First-principles data

Calculations on CrMoC<sub>2</sub> in P4/mmm, tetragonal with GGA-PBEsol yield a formation energy from the elements of 0.11 eV per atom.

With PET-MAD-S 1.6 (machine-learned potential), we obtain for W2Ag in Cmmm (remark: doubtful: it relaxed to a cell whose proportions differ from the given one's by over 8%) a formation energy from the elements of 0.64 eV per atom.

Calculations on Cs<sub>2</sub>PbBrI<sub>5</sub> in I4mm, tetragonal with GGA-PBEsol yield a formation energy from the elements of -1.09 eV per atom.

With PBE+U, we obtain for FeNi2As2O8 in Cmce a formation energy from the elements of -1.59 eV per atom.